{"compound": "potassium copper selenide (KCu4Se4)", "space_group": "Cmmm", "method": "PBEsol", "constant-volume pressure rise per kelvin at 300 K from DFT-PBEsol [MPa/K]": 1.46}
{"compound": "calcite LuBO3", "method": "PBEsol", "constant-volume pressure rise per kelvin at 300 K from DFT-PBEsol [MPa/K]": 1.57}
{"compound": "cesium sodium gallium fluoride (Cs2NaGaF6)", "space_group": "Fm-3m", "method": "PBEsol", "constant-volume pressure rise per kelvin at 300 K from DFT-PBEsol [MPa/K]": 3.93}
{"compound": "B1 RbCl", "method": "PBEsol", "constant-volume pressure rise per kelvin at 300 K from DFT-PBEsol [MPa/K]": 1.84}
{"compound": "MgAlSiN3", "space_group": "P21", "method": "PBEsol", "constant-volume pressure rise per kelvin at 300 K from DFT-PBEsol [MPa/K]": 2.07}
{"compound": "orthorhombic perovskite YGaO3", "method": "PBEsol", "constant-volume pressure rise per kelvin at 300 K from DFT-PBEsol [MPa/K]": 5.00}
{"compound": "magnesium platinum oxide (MgPtO3)", "space_group": "R-3", "method": "PBEsol", "constant-volume pressure rise per kelvin at 300 K from DFT-PBEsol [MPa/K]": 3.19}
{"compound": "intermetallic Th3NbInSn4", "space_group": "Cmcm", "method": "PBEsol", "constant-volume pressure rise per kelvin at 300 K from DFT-PBEsol [MPa/K]": 2.57}
{"compound": "LaPO4", "space_group": "P6222", "method": "PBEsol", "constant-volume pressure rise per kelvin at 300 K from DFT-PBEsol [MPa/K]": 1.04}
{"compound": "calcium tungsten oxide (Ca3WO6)", "space_group": "R-3", "method": "PBEsol", "constant-volume pressure rise per kelvin at 300 K from DFT-PBEsol [MPa/K]": 2.91}
{"compound": "Sc2NiPt", "space_group": "Fm-3m", "method": "PBEsol", "constant-volume pressure rise per kelvin at 300 K from DFT-PBEsol [MPa/K]": 5.20}
{"compound": "RhCd", "space_group": "Pm-3m", "method": "PBEsol", "constant-volume pressure rise per kelvin at 300 K from DFT-PBEsol [MPa/K]": 5.76}
{"compound": "lithium silver oxide (Li2Ag4O3)", "space_group": "C2/m", "method": "PBEsol", "constant-volume pressure rise per kelvin at 300 K from DFT-PBEsol [MPa/K]": 3.80}
{"compound": "La4ThP3S2", "space_group": "I4/mmm", "method": "PBEsol", "constant-volume pressure rise per kelvin at 300 K from DFT-PBEsol [MPa/K]": 2.09}
{"compound": "Ba3Be2Si2O9", "space_group": "C2", "method": "PBEsol", "constant-volume pressure rise per kelvin at 300 K from DFT-PBEsol [MPa/K]": 2.71}